Simulation summary

Compound & Space group & System & Method & Remark & Ionization energy [eV] \\
\hline
Pb2MgSeTe2 & I4mm & (110) surface, 9.4 Å film & r2SCAN & - & 4.66 \\
(100) BeLiAs surface & P4/nmm & 14.9 Å film & PBEsol & - & 4.16 \\
W2SSe3 & P2/m & sheet, 1 layer & r2SCAN & doubtful & 5.57 \\
(11$\bar{2}$0) SnCdTe$_3$ surface & R3m & 4.4 Å film & PBE & - & 5.03 \\